Calculated properties

Sr2GdRuO6 (I4/m); DFT (r2SCAN); largest atomic moment 6.80 μB; magnetisation 0.00 T
ZnNiMn3O8 (Cm); DFT-PBE; largest atomic moment 2.41 μB; magnetisation 0.61 T; lead of parallel spins over the best other order -87 meV per magnetic atom
Mn$_{2}$Be$_{2}$Al intermetallic (I4/mmm); DFT (r2SCAN); largest atomic moment 3.35 μB; magnetisation 0.00 T; size of the spin polarisation at Fermi level 0.0 %; lead of parallel spins over the best other order -141 meV per magnetic atom
lithium vanadium arsenide (Li$_{3}$V$_{4}$As$_{4}$) (P4mm); DFT (r2SCAN); largest atomic moment 1.17 μB; magnetisation 0.00 T; size of the spin polarisation at Fermi level 0.0 %; lead of parallel spins over the best other order -71 meV per magnetic atom
RbCuCrF6 (C2); r²SCAN+rVV10; largest atomic moment 2.34 μB; magnetisation 0.00 T; lead of parallel spins over the best other order -14 meV per magnetic atom
cesium cobalt chromium selenide (CsCoCrSe$_{3}$) (Cmcm); r²SCAN+rVV10; largest atomic moment 3.03 μB; magnetisation 0.00 T; size of the spin polarisation at Fermi level 0.0 %; lead of parallel spins over the best other order -73.3 meV per magnetic atom
MnCrO$_{4}$ (manganese chromate) (Cmmm); DFT (r2SCAN); largest atomic moment 2.43 μB; magnetisation 0.00 T; size of the spin polarisation at Fermi level 0.0 %; lead of parallel spins over the best other order -14 meV per magnetic atom [experimental value: Mn0.5Cr0.5O2 (alloy, orthorhombically distorted rutile, CaCl2 type, Pnnm): saturation moment per atom 0.107 μB]
MnSiO$_{3}$ (manganese metasilicate) (R$\bar{3}$); r²SCAN+U+rVV10; largest atomic moment 4.11 μB; magnetisation 0.00 T; lead of parallel spins over the best other order -73 meV per magnetic atom
TlMnCl$_{3}$ (thallium manganese chloride) (Imma); r²SCAN+U+rVV10; largest atomic moment 4.44 μB; magnetisation 0.00 T; lead of parallel spins over the best other order -42 meV per magnetic atom [experimental value: TlMnCl3 (phase not stated): ordered moment 4.7 μB (for Mn, 77 K)]
TiV$_{2}$P$_{2}$S (P6$_{3}$/mmc); DFT (r2SCAN); largest atomic moment 1.93 μB; magnetisation 0.00 T; size of the spin polarisation at Fermi level 0.0 %
Y12Ni2Zn5 (Immm); DFT (r2SCAN); largest atomic moment 0.21 μB; magnetisation 0.00 T; size of the spin polarisation at Fermi level 0.0 %; lead of parallel spins over the best other order -5 meV per magnetic atom
Co4NiZn (Amm2); DFT (r2SCAN); largest atomic moment 1.97 μB; magnetisation 1.38 T; size of the spin polarisation at Fermi level 44 %; lead of parallel spins over the best other order 95 meV per magnetic atom
lutetium chromium fluoride (LuCrF$_{5}$) (P$\bar{1}$); r²SCAN+U+rVV10; largest atomic moment 3.02 μB; magnetisation 0.00 T; lead of parallel spins over the best other order -1 meV per magnetic atom
VTcCl6 (P31m); r²SCAN+U; largest atomic moment 2.14 μB; magnetisation 0.00 T
cesium manganese antimonide (CsMn$_{2}$Sb$_{2}$) (Pmmn); DFT (r2SCAN); largest atomic moment 4.09 μB; magnetisation 0.00 T; size of the spin polarisation at Fermi level 0.0 %; lead of parallel spins over the best other order -65 meV per magnetic atom
cobalt selenide (Co$_{3}$Se$_{2}$) (C2); DFT (r2SCAN) (remark: the magnetic order is undecided); largest atomic moment 1.78 μB; magnetisation 0.31 T; size of the spin polarisation at Fermi level 38 %; lead of parallel spins over the best other order -34.3 meV per magnetic atom